{"formula": "S on N's site with added H near the interface of Al2O3 on GaN(0001)", "case": "interface 1 (Al2O3 on Ga-polar GaN(0001)), 4.1 Å into the GaN", "xc": "hybrid DFT (HSE06)", "remark": "one site in one model; shallow levels aren't counted; its depth differs with its charge", "stable charge state q at EF = EV (GaN) [e]": 2, "favored charge state under n-type-limit conditions, EF = EC of GaN [e]": 0.00}
{"formula": "a-In–Ga–Zn–O with cation ratio In:Ga:Zn = 2:1:3", "case": "Zn atom (neighbours O at 1.91, 1.96, 2.02 and 2.11 Å; nearest metal Zn at 2.77 Å; 2.35 Å from the defect) at interstitial H (charge +1; as a hydroxyl; nearest metals Zn at 2.2 Å, Zn at 2.4 Å, Zn at 2.4 Å, Zn at 2.5 Å and Zn at 3.2 Å)", "xc": "LAK on r²SCAN geometries", "remark": "such values missed their lab check; a learned potential made the glass; includes a lasting rearrangement of the glass", "C_Q (e²qQ/h) of ⁶⁷Zn [MHz]": -25.0, "EFG asymmetry parameter η": 0.52}
{"formula": "a-In-Ga-O (cation ratio In:Ga = 2:1)", "case": "O atom (bonded to 3 In and 1 Ga at 1.93 to 2.49 Å), defect-free, melt-quenched sample 4", "xc": "DFT (r2SCAN)", "remark": "such values missed their lab check; a learned potential made the glass; the sign means little, as η is near 1", "¹⁷O quadrupolar coupling constant C_Q [MHz]": 3.83, "EFG asymmetry parameter η": 0.94}
{"formula": "solid Fe(C5H4SiMe3)2 (C5H4SiMe3 has SMILES C[Si](C)(C)c1cc[cH-]c1)", "case": "P21/c molecular crystal with 2 formula units in the primitive unit cell", "xc": "rev-vdW-DF2", "lowest non-acoustic phonon frequency at the Gamma point [1/cm]": 29}